1. tetragonal Hf4CN3 [P4/mmm, tetragonal], neutral nitrogen vacancy (V_N) (site 1 of 2), 32 atoms per supercell, pure elements as reference: r2SCAN meta-GGA (remark: doubtful) defect formation energy 3.58 eV
2. rhombohedral hafnium zirconium niobium nitride Hf3Zr3NbN8 [R-3m, rhombohedral], neutral zirconium vacancy (V_Zr), 30 atoms per supercell, pure elements as reference: r2SCAN meta-GGA defect formation energy 3.19 eV
3. tetragonal mercury zinc telluride Hg2Zn5Te7 [I-4m2, tetragonal], neutral tellurium antisite on the zinc site (Te_Zn) (site 2 of 3), 28 atoms per supercell, pure elements as reference: optB88-vdW (remark: doubtful: it includes the strain energy of another functional's geometry) defect formation energy 2.78 eV
4. tetragonal hafnium ruthenium iron carbide HfRu2FeC [P4/mmm, tetragonal], neutral iron vacancy (V_Fe), 30 atoms per supercell, pure elements as reference: vdW-DF-cx (remark: doubtful: it includes the strain energy of another functional's geometry) defect formation energy 2.22 eV